MgMoF5 [C2/c] was studied in r²SCAN+U and HSE06 (remark: has imaginary modes), where its high-frequency dielectric constant equals 2.22, its n equals 1.49, its birefringence δ equals 0.022, its normal-incidence reflectance below the band gap equals 0.039, its electronic polarizability volume equals 6.52 Å³ per formula unit and its frequency of the highest polar LO mode equals 709 1/cm.
Within hybrid DFT (HSE06), NaH2PO4·2H2O [P212121] is found to have a high-frequency dielectric constant of 2.12, a n of 1.46, a birefringence δ of 0.046, a normal-incidence reflectance below the band gap of 0.034 and an electronic polarizability volume of 8.58 Å³ per formula unit. When it is measured, the refractive index is 1.4629 (single value).
Within DFT (r2SCAN), KAlSi3O8 [P-1] is found to have a high-frequency dielectric constant of 2.31, an ionic contribution to the dielectric constant of 2.85, a n of 1.52, a birefringence δ of 0.008, a normal-incidence reflectance below the band gap of 0.043 and an electronic polarizability volume of 13.2 Å³ per formula unit. Measurements on it find a refractive index of 1.53 (microcline, at 589 nm, anisotropic crystal) and a size of the birefringence of 0.008 (amazonite (feldspar), at 589 nm).
Within r²SCAN+U and HSE06, Mn3B7O13I [F-43c] is found to have a high-frequency dielectric constant of 3.43, an ionic contribution to the dielectric constant of 8.34, a n of 1.85, a birefringence δ of 0.000, a normal-incidence reflectance below the band gap of 0.089 and an electronic polarizability volume of 25.0 Å³ per formula unit.
Within hybrid DFT (HSE06), Sr2CaMoN4 [Pmn21] is found to have a high-frequency dielectric constant of 4.60, a n of 2.15, a birefringence δ of 0.040, a normal-incidence reflectance below the band gap of 0.133 and an electronic polarizability volume of 19.2 Å³ per formula unit.
Tl3(CO3)F [P63/m] was studied in DFT (r2SCAN) (remark: has imaginary modes), where its high-frequency dielectric constant equals 4.21, its n equals 2.05, its birefringence δ equals 0.198, its normal-incidence reflectance below the band gap equals 0.119, its electronic polarizability volume equals 18.1 Å³ per formula unit and its frequency of the highest polar LO mode equals 1426 1/cm.
CuTaF6 [R-3] was studied in DFT (r2SCAN), where its high-frequency dielectric constant equals 3.89, its ionic contribution to the dielectric constant equals 4.23, its n equals 1.97, its birefringence δ equals 0.108, its normal-incidence reflectance below the band gap equals 0.107 and its electronic polarizability volume equals 13.1 Å³ per formula unit.
SrRh2(P2O7)2 [P-1] was studied in DFT (r2SCAN), where its high-frequency dielectric constant equals 3.65, its ionic contribution to the dielectric constant equals 4.31, its n equals 1.91, its birefringence δ equals 0.134, its normal-incidence reflectance below the band gap equals 0.098 and its electronic polarizability volume equals 28.2 Å³ per formula unit.
Within hybrid DFT (HSE06), Y2O2(CO3) [Cmcm] is found to have a high-frequency dielectric constant of 3.32, a n of 1.82, a birefringence δ of 0.106, a normal-incidence reflectance below the band gap of 0.085 and an electronic polarizability volume of 10.1 Å³ per formula unit.
W2SeS3 [P-6m2] was studied in r²SCAN and r²SCAN+rVV10, where its high-frequency dielectric constant equals 11.0, its ionic contribution to the dielectric constant equals 0.05, its n equals 3.32, its birefringence δ equals 1.314, its normal-incidence reflectance below the band gap equals 0.288 and its electronic polarizability volume equals 20.6 Å³ per formula unit.
Y3MnAlS7 [P63] was studied in r²SCAN and HSE06, where its high-frequency dielectric constant equals 6.24, its ionic contribution to the dielectric constant equals 9.77, its n equals 2.50, its birefringence δ equals 0.036, its normal-incidence reflectance below the band gap equals 0.183 and its electronic polarizability volume equals 37.9 Å³ per formula unit.
ScInTe3 [Cmc21] was studied in r²SCAN and r²SCAN+rVV10, where its high-frequency dielectric constant equals 9.65, its ionic contribution to the dielectric constant equals 5.32, its n equals 3.11, its birefringence δ equals 0.615, its normal-incidence reflectance below the band gap equals 0.263 and its electronic polarizability volume equals 29.3 Å³ per formula unit.
Within r²SCAN+U+rVV10 and HSE06, CdI2-type CoO2 is found to have a high-frequency dielectric constant of 8.28, an ionic contribution to the dielectric constant of 3.52, a n of 2.88, a birefringence δ of 1.462, a normal-incidence reflectance below the band gap of 0.235 and an electronic polarizability volume of 5.00 Å³ per formula unit.
titanite (CaTiSiO5) [C2/c] was studied in DFT (r2SCAN), where its high-frequency dielectric constant equals 4.11, its ionic contribution to the dielectric constant equals 70.3, its n equals 2.03, its birefringence δ equals 0.213, its normal-incidence reflectance below the band gap equals 0.115 and its electronic polarizability volume equals 11.2 Å³ per formula unit. Experimentally, it has a refractive index of 1.9 (sphene (titanite), at 589 nm, least principal value). Experimentally, CaTiSiO5 (titanite (sphene), P21/c) has a size of the birefringence of 0.13 (single crystal).
Within r²SCAN and r²SCAN+rVV10, Ca5TeSe4 [I4/m] is found to have a high-frequency dielectric constant of 5.29, an ionic contribution to the dielectric constant of 6.01, a n of 2.30, a birefringence δ of 0.000, a normal-incidence reflectance below the band gap of 0.155 and an electronic polarizability volume of 38.0 Å³ per formula unit.
Within hybrid DFT (HSE06), HoWO4Cl [C2/m] is found to have a high-frequency dielectric constant of 3.24, a n of 1.80, a birefringence δ of 0.095, a normal-incidence reflectance below the band gap of 0.082 and an electronic polarizability volume of 12.2 Å³ per formula unit.